[r2SCAN] ZrSnPtS6 in Cm, sheet, 2 layers: ionization potential (IP) = 6.65 eV
[r²SCAN+D3(BJ)] Bi2OS2 in C2/m, atomically thin sheet, 2 ML: ionization potential (IP) = 5.38 eV
[HSE06] Ga6P5Sb(010) in Cm, 11.7 Å slab: ionization potential (IP) = 5.15 eV
[PBEsol+D3(BJ)] BaAu2GeTe4 in I222, (010) surface, 15.9 Å film: ionization potential (IP) = 5.26 eV
[LDA] HgPtCl6 in C2/m, atomically thin sheet, 1-layer slab: ionization potential (IP) = 6.68 eV
[LDA] LiBaGaP2(100) in C2/m, 10.8 Å slab: ionization potential (IP) = 3.50 eV
[LDA] Ag2GeS2Se in Cmc21, (110) surface, 18.0 Å film: ionization potential (IP) = 5.65 eV
[r2SCAN] InAu2SbBi2(11-20) in R3m, 4.7 Å slab: ionization potential (IP) = 4.23 eV
[r²SCAN+D3(BJ)] Bi2SSe2 in R3m, atomically thin sheet, 1-layer slab (remark: doubtful): ionization potential (IP) = 6.58 eV
[SG4] Sr2NF, (001)-oriented slab, thickness ≈ 13 Å, Br substituted for the outermost F: ionization potential (IP) = 3.65 eV
[HSE06] RbAg2Cl3, (010)-oriented slab, film thickness ~8 Å, plane indexed on the ordered lattice, Cu replacing the outermost Ag atoms: ionization potential (IP) = 5.42 eV
[r²SCAN+SOC] SnHgS2(001) in P-1, 9.2 Å slab: ionization potential (IP) = 6.26 eV
[SCAN+rVV10] ordered K0.5Na0.5C(010) in Pnma, 8.2 Å slab: ionization potential (IP) = 4.84 eV
[PBEsol] Sr2PbSnO6(010) in P2_1/c, 5.9 Å slab: ionization potential (IP) = 5.30 eV
[HSE06] CuHg2BS4(100) in I-4, 10.9 Å slab: ionization potential (IP) = 6.21 eV
[HSE06] InSeO3F(001) in P-1, 13.0 Å slab: ionization potential (IP) = 7.96 eV